{"compound": "rhombohedral CGeSn2", "space_group": "#160", "method": "PBEsol", "remark": "without LO-TO splitting", "maximum zone-center phonon frequency (no LO-TO splitting) [cm-1]": 524}
{"compound": "GeSi4C", "space_group": "P3m1", "system": "Bi substituting for Ge, 1 in 4", "method": "r2SCAN", "a-axis lattice constant [angstrom]": 3.664, "lattice parameter c [angstrom]": 9.176, "mean dopant–nearest-neighbour distance [angstrom]": 2.327, "ΔV/V (per-atom volumes) [%]": 3.352}
{"compound": "Ge2Si", "space_group": "Pm", "system": "B substituting for Si (site 2 of 4), 1 in 8", "method": "r²SCAN+rVV10", "remark": "doubtful: it includes the strain energy of another functional's geometry", "substitution energy [eV]": 0.80}
{"compound": "monoclinic Ge3Si8Sn", "space_group": "#8", "method": "HSE06", "calculated band gap [eV]": 0.73}
{"compound": "triclinic C3Si5", "space_group": "#1", "method": "r2SCAN", "a-axis lattice constant [angstrom]": 3.198, "b-axis lattice constant [angstrom]": 5.680, "lattice parameter c [angstrom]": 5.739}
{"compound": "As2S3", "space_group": "C2/m", "system": "Si substituting for As (6-fold site), 1 in 12", "method": "PET-OMat-S+D3(BJ) (machine-learned potential)", "substitution energy [eV]": -1.02}
{"compound": "CoMoS2Se2", "space_group": "Cm", "method": "rev-vdW-DF2", "enthalpy of formation [eV atom⁻¹]": -0.48}
{"compound": "tetragonal Ba2Cu2LaO8Ta", "space_group": "#123", "system": "neutral Cu vacancy, 28-atom cell, from the pure elements", "method": "r2SCAN", "defect formation energy [eV]": 1.77}
{"compound": "CoCuAl2", "space_group": "Pmn21", "system": "(100) surface, 4.1 Å film", "method": "PBEsol", "calculated band gap [eV]": 0.00}
{"compound": "cubic gallium nitride", "measured": "a = 4.5 Å (zincblende, 298 K)", "method": "PBEsol", "a-axis lattice constant [angstrom]": 4.499}
{"compound": "karrooite (magnesium dititanate)", "space_group": "#63", "system": "(001) surface plane, 10.0 Å film", "method": "PBE", "remark": "doubtful: it includes the strain energy of another functional's geometry", "surface energy σ [J m-2]": 1.07}
{"compound": "tetragonal BrFe2P", "space_group": "#99", "system": "2D sheet, 4 layers", "method": "LDA", "DOS within ~0.2 eV of E_F [states/eV per atom]": 0.714, "DOS spin polarization near E_F [%]": -24.16, "largest on-site spin moment [μB]": 2.295}